Computed values

Calculations on a (30-1)-oriented Ag2Ga2Se3S surface (C2) with r²SCAN+rVV10 yield a surface energy per unit area of 0.6 J/m^2. With r2SCAN, we obtain for Mn31TcN32 (I4/mmm) a density of 6.32 g cm⁻³, a cohesive energy per atom of 4.62 eV per atom and a DOS at the Fermi level of 0.304 per eV per atom.